Calculated properties

SevenNet-l3i5 (machine-learned potential) run on Fe2PtCo (Pmmm) finished: frequency of the lowest Γ-point optical mode (negative values denote imaginary frequencies) = 106.7 cm^-1
DFT (PBEsol) run on ZrSnS4, free-standing 2D crystal finished: frequency of the lowest Γ-point optical mode (negative values denote imaginary frequencies) = 27.93 cm^-1
DFT (PBEsol) run on Mg2SSe (P-4m2) finished: frequency of the lowest Γ-point optical mode (negative values denote imaginary frequencies) = 96.48 cm^-1, mean electronic dielectric constant ε∞ = 4.436, directionally averaged long-wavelength refractive index = 2.106, Δn (ne − no) = 0.002
SevenNet-0 (machine-learned potential) run on TiRu2Al (P4/mmm), +3% uniaxial strain along [001], other dimensions held finished: frequency of the lowest Γ-point optical mode (negative values denote imaginary frequencies) = 97.58 cm^-1
PET-OMat-S+D3(BJ) (machine-learned potential) run on tetragonal bismuth oxychloride (P4/nmm, No. 129), pressure: 8 GPa finished: frequency of the lowest Γ-point optical mode (negative values denote imaginary frequencies) = 84.10 cm^-1
PET-OMat-S (machine-learned potential) run on WSeO6 (P6/mmm) finished: frequency of the lowest Γ-point optical mode (negative values denote imaginary frequencies) = -167.3 cm^-1
PET-MAD-S 1.6 (machine-learned potential) run on In2AlN2Sb (P3m1) finished: frequency of the lowest Γ-point optical mode (negative values denote imaginary frequencies) = 32.69 cm^-1
GFN1-xTB (tight binding) run on h-boron nitride, uniaxial strain ∥ [1-100]: +2%, transverse dimensions constant finished: frequency of the lowest Γ-point optical mode (negative values denote imaginary frequencies) = 18.07 cm^-1
MACE-MPA-0 (machine-learned potential) run on MgSn2ZnO4 (Pm) finished: frequency of the lowest Γ-point optical mode (negative values denote imaginary frequencies) = 39.66 cm^-1
WC run on In3Pb (Cmmm, No. 65), with the lattice vectors of In3Ga finished: frequency of the lowest Γ-point optical mode (negative values denote imaginary frequencies) = 38.31 cm^-1
SevenNet-0 (machine-learned potential) run on MgZnO2 (P-4m2, No. 115) finished: frequency of the lowest Γ-point optical mode (negative values denote imaginary frequencies) = 181.1 cm^-1
PET-MAD-S 1.6 (machine-learned potential) run on CdHg3S3Se (Amm2) finished: frequency of the lowest Γ-point optical mode (negative values denote imaginary frequencies) = 17.42 cm^-1
PET-OMat-S (machine-learned potential) run on PtAg2Cu3 (P4mm, No. 99) finished: frequency of the lowest Γ-point optical mode (negative values denote imaginary frequencies) = 68.60 cm^-1
DFT (PBE) run on zirconium disilicide (I4/mmm, No. 139) finished: frequency of the lowest Γ-point optical mode (negative values denote imaginary frequencies) = 165.3 cm^-1
SevenNet-l3i5 (machine-learned potential) run on YLuAl2O6 (P21/c) finished: frequency of the lowest Γ-point optical mode (negative values denote imaginary frequencies) = -85.11 cm^-1
DFT (PBEsol) run on K2NaGaAs2 (Ibam, No. 72), (001) in-plane biaxial strain of -3%, no out-of-plane cell relaxation finished: frequency of the lowest Γ-point optical mode (negative values denote imaginary frequencies) = 77.62 cm^-1
MACE-MPA-0 (machine-learned potential) run on Na2TaNbO6 (R3, No. 146) finished: frequency of the lowest Γ-point optical mode (negative values denote imaginary frequencies) = 89.12 cm^-1
SevenNet-0 (machine-learned potential) run on Ba2HfPbO6 (P4/mmm, No. 123) finished: frequency of the lowest Γ-point optical mode (negative values denote imaginary frequencies) = -47.26 cm^-1
DFT (PBE) run on L12 Fe3Pt finished: frequency of the lowest Γ-point optical mode (negative values denote imaginary frequencies) = 127.1 cm^-1
DFT (PBEsol) run on lithium bismuthide (P63/mmc, No. 194), +0.8% [11-20] uniaxial strain finished: frequency of the lowest Γ-point optical mode (negative values denote imaginary frequencies) = 37.50 cm^-1
DFT (PBEsol) run on chalcopyrite NaPN2, (001) in-plane biaxial strain of -2.4% finished: frequency of the lowest Γ-point optical mode (negative values denote imaginary frequencies) = 160.1 cm^-1, mean electronic dielectric constant ε∞ = 4.008, directionally averaged long-wavelength refractive index = 2.002, Δn (ne − no) = 0.022
rigid-ion Morse (force field) run on Ca2SnZrO6 (Fm-3m, No. 225), pressure: 5 GPa finished: frequency of the lowest Γ-point optical mode (negative values denote imaginary frequencies) = -226.3 cm^-1
CHGNet 0.3.0 (machine-learned potential) run on CuAu-type NaBi, pressure: 1.5 GPa finished: frequency of the lowest Γ-point optical mode (negative values denote imaginary frequencies) = 80.24 cm^-1
SevenNet-0 (machine-learned potential) run on Ga2NP (P3m1, No. 156) finished: frequency of the lowest Γ-point optical mode (negative values denote imaginary frequencies) = 83.51 cm^-1
DFT (r2SCAN) run on SrC2 (C2/c), on the lattice of CaC2 finished: frequency of the lowest Γ-point optical mode (negative values denote imaginary frequencies) = 85.81 cm^-1
CHGNet 0.3.0 (machine-learned potential) run on La2NiTiO6 (P4/mmm, No. 123) finished: frequency of the lowest Γ-point optical mode (negative values denote imaginary frequencies) = -27.42 cm^-1
DFT (PBE) run on CuAu-ordered InGaSb2 finished: frequency of the lowest Γ-point optical mode (negative values denote imaginary frequencies) = 43.74 cm^-1
PET-OMAD-S (machine-learned potential) run on Cu2PbGeSe4 (I-4, No. 82) finished: frequency of the lowest Γ-point optical mode (negative values denote imaginary frequencies) = 21.46 cm^-1
MACE-MPA-0 (machine-learned potential) run on NbW4GeSi9 (I4mm) finished: frequency of the lowest Γ-point optical mode (negative values denote imaginary frequencies) = 64.48 cm^-1
DFT (PBE) run on CdTiBi2 (R-3m, No. 166) finished: frequency of the lowest Γ-point optical mode (negative values denote imaginary frequencies) = 41.18 cm^-1
PBE+D3(BJ) run on MoSeTe (P-6m2), -0.75% biaxial strain in the (0001) plane finished: frequency of the lowest Γ-point optical mode (negative values denote imaginary frequencies) = 32.08 cm^-1
PET-OMat-S+D3(BJ) (machine-learned potential) run on HgZnSTe (Pmm2, No. 25), (001) in-plane biaxial strain of +1.6%, no out-of-plane cell relaxation finished: frequency of the lowest Γ-point optical mode (negative values denote imaginary frequencies) = 30.75 cm^-1